harmonic transition-state theory on rev-vdW-DF2 run on decomposition of Al(CH3)Br* to AlBr* + CH3* on D0₂₃-structured (I4/mmm) ZrAl3(110) with Al termination (remark: this method missed its lab check on barriers) finished: log10 of the forward rate constant in s⁻¹ (200 °C) = 7.7, log10 of the forward rate constant in s⁻¹ (300 °C) = 8.5, log10 of the forward rate constant in s⁻¹ (400 °C) = 9.0, log10 of the backward rate constant in s⁻¹ (300 °C, per site at unit coverages) = 12.0
harmonic transition-state theory on optB88-vdW//rev-vdW-DF2 run on CH3OH* → CH3O* + H* on Ru(0001) with 1.3 hfac ligands per nm² preadsorbed, 1.59 nm² cell, hfac: hexafluoroacetylacetonate (remark: the same calculation in rev-vdW-DF2 missed its lab check on clean surfaces' barriers; the barrier may be too high, as the path starts above the reactants' lowest state) finished: log10 of the forward rate constant in s⁻¹ (200 °C) = 3.4, log10 of the forward rate constant in s⁻¹ (300 °C) = 5.3, log10 of the forward rate constant in s⁻¹ (400 °C) = 6.6, log10 of the backward rate constant in s⁻¹ (300 °C, per site at unit coverages) = 0.5
harmonic transition-state theory on RPBE//rev-vdW-DF2 run on CH2C(O)CHC(O)O(ads) → CH2C(O)CHCO(ads) + O(ads) on the Rh(100) surface finished: log10 of the forward rate constant in s⁻¹ (200 °C) = 1.3, log10 of the forward rate constant in s⁻¹ (300 °C) = 3.4, log10 of the forward rate constant in s⁻¹ (400 °C) = 4.9, log10 of the backward rate constant in s⁻¹ (300 °C, per site at unit coverages) = 2.5
harmonic transition-state theory on optB88-vdW//rev-vdW-DF2 run on step Si(CH3)2* → SiCH3* + CH3* on the θ phase of CuAl2, (101) facet, Al/Cu-terminated (remark: the same calculation in rev-vdW-DF2 missed its lab check on barriers) finished: log10 of the forward rate constant in s⁻¹ (200 °C) = 0.8, log10 of the forward rate constant in s⁻¹ (300 °C) = 2.7, log10 of the forward rate constant in s⁻¹ (400 °C) = 4.1, log10 of the backward rate constant in s⁻¹ (300 °C, per site at unit coverages) = 4.1
harmonic transition-state theory on r²SCAN+rVV10//rev-vdW-DF2 run on the reaction CH3CH2I* → CH3CHI* + H* on Ir(111) precovered with 1.9 (EtCp) per nm², 1.61 nm² cell (remark: the same calculation in rev-vdW-DF2 missed its lab check on clean surfaces' barriers; may be too fast, as any rise to the separated fragments isn't counted; a reactant or product has no intact minimum) finished: log10 of the forward rate constant in s⁻¹ (200 °C) = 3.7, log10 of the forward rate constant in s⁻¹ (300 °C) = 5.2, log10 of the forward rate constant in s⁻¹ (400 °C) = 6.3
harmonic transition-state theory on optB88-vdW//rev-vdW-DF2 run on surface reaction Al(C2H5)* ⟶ Al* + C2H5* over aluminum-terminated Ni2Al3 (10-11) (remark: the same calculation in rev-vdW-DF2 missed its lab check on barriers; the barrier may be too low, as DFT didn't follow the whole path) finished: log10 of the forward rate constant in s⁻¹ (200 °C) = 5.0, log10 of the forward rate constant in s⁻¹ (300 °C) = 6.3, log10 of the forward rate constant in s⁻¹ (400 °C) = 7.3, log10 of the backward rate constant in s⁻¹ (300 °C, per site at unit coverages) = 3.9
harmonic transition-state theory on RPBE//rev-vdW-DF2 run on CH3NH(ads) → CH3N(ads) + H(ads) on the Pt(111) surface finished: log10 of the forward rate constant in s⁻¹ (200 °C) = 2.3, log10 of the forward rate constant in s⁻¹ (300 °C) = 4.3, log10 of the forward rate constant in s⁻¹ (400 °C) = 5.7, log10 of the backward rate constant in s⁻¹ (300 °C, per site at unit coverages) = 1.2
harmonic transition-state theory on RPBE//rev-vdW-DF2 run on the reaction HF* → F* + H* on Si-terminated ZrSi2(021) (axes c < a < b) finished: log10 of the forward rate constant in s⁻¹ (200 °C) = 12.9, log10 of the forward rate constant in s⁻¹ (300 °C) = 12.9, log10 of the forward rate constant in s⁻¹ (400 °C) = 12.8, log10 of the backward rate constant in s⁻¹ (300 °C, per site at unit coverages) = 0.3, log10 of the reaction probability per collision from the gas (300 °C) = -1.0